Calculated properties

AlN in the flat-layer P6_3/mmc-type hexagonal structure (planarity imposed), with Ca on 16.7% and Si on 16.7% of cation sites (wz (0001) in-plane lattice, ε_∥ = -2%, 1 SQS, Al32Ca8Si8N48) was studied in r2SCAN+rVV10, where its effective coordination number of Al equals 3.5, its mean bond length of Al equals 1.832 Å, its effective coordination number of Ca equals 4.4, its mean bond length of Ca equals 2.255 Å, its effective coordination number of Si equals 3.6 and its mean bond length of Si equals 1.726 Å.
m-phase HfO2 (P21/c) containing aluminum at 9.38% and phosphorus at 9.38% of all cations (fully relaxed Hf26Al3P3O64 supercell, one special quasi-random structure) was studied in r2SCAN+rVV10, where its effective coordination number of Al equals 5.2, its mean bond length of Al equals 1.919 Å, its effective coordination number of Hf equals 6.3, its mean bond length of Hf equals 2.107 Å, its effective coordination number of P equals 4.0 and its mean bond length of P equals 1.550 Å.